Q: What does MACE-MPA-0+D3(BJ) (machine-learned potential) give for In2LuAlSe6 [R3]?
A: The bulk modulus is 64 GPa.

Q: What does LDA give for Sr3MgAg2 [P4/mmm] (remark: doubtful: it includes the strain energy of another functional's geometry)?
A: The formation energy is -0.15 eV/atom.

Task: estimate the r²SCAN+D3(BJ) result for Rb2TiBr2Cl4 [I4/mmm].
Answer: highest zone-centre vibration of the computed cell 335.7 cm⁻¹ and energy of mixing from Rb2TiBr6 and Rb2TiCl6 in the Fm-3m structure 3.124 meV/atom

Task: estimate the AM05 result for RbLiTe [P-6m2].
Answer: volume 34.5 Å³/atom